When delafossite CuInO2 (R-3m) is calculated with optB86b-vdW, the formation energy is -1.24 eV per atom.
When Tl2TeO3 (P63, hexagonal) is calculated with HSE06, the formation energy is -0.81 eV per atom.
When Ge2P2S (Cmc21, orthorhombic) is calculated with r²SCAN, the formation energy is -0.09 eV per atom.
When SnTh (Fm-3m, cubic) is calculated with r2SCAN+rVV10, the formation energy is -0.63 eV per atom.
We ran PBEsol on In5Sr9 (P4/mmm, tetragonal) and found that its formation energy is -0.34 eV per atom.
When Li3Y4Ir2I6 (Pm) is calculated with r2SCAN+rVV10, the formation energy is -1.23 eV per atom.
We ran rev-vdW-DF2 on PbMgSe2 (Pmmn) and found that its formation energy is -0.88 eV per atom.
We ran r2SCAN+D4 on AlPS4 (P-42c, tetragonal) and found that its formation energy is -0.69 eV per atom.
When HfS2 (R-3m, rhombohedral) is calculated with r2SCAN+D4, the formation energy is -1.81 eV per atom.
We ran r2SCAN+rVV10 on Zr2CHF (P3m1, trigonal) and found that its formation energy is -1.63 eV per atom.
We ran r2SCAN+rVV10 on K2BF5 (C2/c, monoclinic) (without spin polarization) and found that its formation energy is -3.15 eV per atom.
We ran vdW-DF3-opt2 on La2GeI2 (R-3m, rhombohedral) and found that its formation energy is -1.30 eV per atom.
We ran r²SCAN on Ni2BaS2 (I4/mmm, tetragonal) and found that its formation energy is -1.04 eV per atom.
When Hf2CP (P63/mmc, hexagonal) is calculated with r²SCAN, the formation energy is -1.24 eV per atom.
When SnScCsSe4 (Pm, monoclinic) is calculated with r2SCAN+rVV10, the formation energy is -1.26 eV per atom.
We ran r²SCAN on Al3ThC (Cmcm, orthorhombic) and found that its formation energy is -0.23 eV per atom.